Calculated properties

Sc3Pt2Ga (space group P4/mmm)
functional: MACE-MPA-0 (machine-learned potential)
bulk modulus: 108 GPa

In4AlN5 (space group I-4m2)
functional: PBEsol
bulk modulus: 147 GPa

Ge2AlGa3O8 (space group P1)
functional: MACE-MPA-0 (machine-learned potential)
bulk modulus: 50 GPa

Cu2AlGaO4 (space group P-3m1), 1 + 1 superlattice
functional: PET-MAD-S 1.6 (machine-learned potential)
bulk modulus: 175 GPa